Calculated properties

compound & space group & system & functional & remark & lowest optical phonon at the zone centre (negative if imaginary) [cm⁻¹] \\
\hline
Ir$_{4}$N & Pm$\bar{3}$m & - & PBEsol & - & -339.1 \\
SnC$_{2}$Si$_{13}$ & P$\bar{4}$2m & - & PBEsol & - & 80.53 \\
KClF$_{6}$ & R$\bar{3}$m & - & PBEsol & - & -53.66 \\
Rb$_{3}$SbSeTe$_{3}$ & R3m & - & PET-OMat-S (machine-learned potential) & - & 37.24 \\
BaSr$_{2}$MgTe$_{4}$ & P2/m & - & PBEsol & - & 40.27 \\
CaLaAg$_{2}$Pb$_{2}$ & P$\bar{3}$m1 & - & MACE-MPA-0 (machine-learned potential) & - & -41.29 \\
WCo$_{2}$Al & Fm$\bar{3}$m & - & PBEsol & - & 175.3 \\
Cr3Ni2 & P4/mmm & - & r2SCAN & doubtful & 88.65 \\
RhPdAs & P4/nmm & - & PBEsol & - & 61.61 \\
Mg$_{4}$La$_{2}$PtCd & Amm2 & - & PET-OMAD-S (machine-learned potential) & - & -26.28 \\
Nb7W6O30 & P3 & - & r2SCAN & - & -67.70 \\
Co$_{7}$Sn & Fm$\bar{3}$m & - & MACE-MPA-0 (machine-learned potential) & - & 54.46 \\
TiCo2NiAl2 & Amm2 & - & EAM (force field) & - & -76.82 \\
RbRhS$_{2}$ & R3m & - & PBEsol & - & 83.13 \\
MnCoNi$_{2}$B$_{4}$ & Pm & - & PET-OMat-S (machine-learned potential) & - & 186.6 \\
PdNi$_{2}$Zn & P4/mmm & - & PET-OMat-S (machine-learned potential) & - & 128.7 \\
MoCoGaC & P$\bar{6}$m2 & - & HSE06 & - & 86.23 \\
VTe$_{5}$ & Cmcm & - & rVV10 & - & 19.33 \\
Ni$_{4}$RhAl$_{5}$ & P4/mmm & - & PET-OMat-S (machine-learned potential) & - & 86.95 \\
HfCu2Zn & P4/mmm & on the lattice of TiCu2Zn & PBEsol & - & 123.1 \\
C$_{4}$H$_{12}$Br$_{4}$FeP & F$\bar{4}$3m & (001)-plane biaxial strain: -1% & rVV10 & - & 39.41 \\
C$_{8}$H$_{18}$N$_{2}$Se$_{4}$ & C2/m & - & SevenNet-0+D3(BJ) (machine-learned potential) & doubtful: it relaxed to a cell whose proportions differ from the given one's by over 8% & 30.89 \\
Cd5HgSTe5 & Pmm2 & - & PET-OMat-S (machine-learned potential) & - & 22.68 \\
MnFeHfGa$_{2}$ & I$\bar{4}$m2 & - & PBEsol & - & 92.00 \\